1. GdCuO2 [P63/mmc], under 1.5 GPa pressure: EV93 calculated energy gap 2.38 eV
2. Cd2Zn3S4Se [Imm2]: rMS-RPBEl calculated energy gap 1.64 eV
3. Mg2TaN3 [C2/m]: TASK calculated energy gap 1.95 eV
4. MgHgSiGeAs4 [I-4]: optPBE-vdW (remark: doubtful: the gap is so narrow that the bands may be crossed or inverted) calculated energy gap 0.03 eV
5. ZrSc7Bi4 [I-42m], cell parameters taken from ZrSc7Sb4: r²SCAN+SOC calculated energy gap 0.00 eV
6. Ba4AgAu3As2P2 [Imm2]: r2SCAN meta-GGA calculated energy gap 0.00 eV
7. NiAs-type palladium monotelluride, under uniaxial strain of +2.4% in the [1-100] direction: r2SCAN meta-GGA calculated energy gap 0.00 eV; vs lab value: unstrained PdTe (NiAs type, P63/mmc): band gap 0 eV (a metal, no gap)
8. VS2 (vanadium disulfide) [R3m]: r²SCAN+D3(BJ)-ATM calculated energy gap 0.00 eV
9. CrSbF6 [R-3], on the lattice of MoSbF6: DFT (PBEsol) calculated energy gap 1.57 eV
10. PtSi (platinum silicide) [C2/m]: HSE06 hybrid DFT calculated energy gap 0.00 eV; vs lab value: PtSi (phase not stated): band gap 0 eV (metallic, no gap)
11. zinc-blende ZnS [F-43m], -1% biaxial strain in the (110) plane: HSE06 hybrid DFT calculated energy gap 3.40 eV; vs lab value: unstrained ZnS (β, F-43m): band gap 3.6 eV (0 K)
12. CsRbK2S2 [P4mm]: HSE06 hybrid DFT calculated energy gap 3.10 eV
13. K2TlAsF6 [R3]: r2SCAN meta-GGA calculated energy gap 4.65 eV
14. BSi2As [I-42d], under 3 GPa pressure: DFT (PBEsol) calculated energy gap 0.00 eV
15. Ti3NbPd8 [Immm]: DFT (PBEsol) calculated energy gap 0.00 eV
16. infinite-layer CaCuO2, +3% biaxial strain parallel to (100), zero out-of-plane strain: SOGGA calculated energy gap 0.00 eV; vs lab value: unstrained CaCuO2 (P4/mmm): band gap 1.5 eV